Simulation summary

Ag8 In1 in I4/mmm was studied in r2SCAN, where its crystallographic density Dx equals 10.15 g/cm3, its E_hull (compound itself excluded from the hull) equals 7 meV/atom, its cohesive energy equals 2.84 eV atom⁻¹ and its Fermi-level density of states equals 0.26 per eV per atom.
Within r2SCAN, Bi3SbO7 in P-1 is found to have a crystallographic density Dx of 8.65 g/cm3, an E_hull (compound itself excluded from the hull) of -13 meV/atom and a cohesive energy of 4.09 eV atom⁻¹.
Within r2SCAN+rVV10, Hg1 Pd1 Sr2 in Fm-3m is found to have a crystallographic density Dx of 7.24 g/cm3, an E_hull (compound itself excluded from the hull) of 78 meV/atom, a cohesive energy of 2.76 eV atom⁻¹ and a Fermi-level density of states of 0.70 per eV per atom.
rock-salt ScSe in Fm-3m was studied in r2SCAN, where its crystallographic density Dx equals 5.06 g/cm3, its E_hull (compound itself excluded from the hull) equals 33 meV/atom, its cohesive energy equals 5.08 eV atom⁻¹ and its Fermi-level density of states equals 0.60 per eV per atom.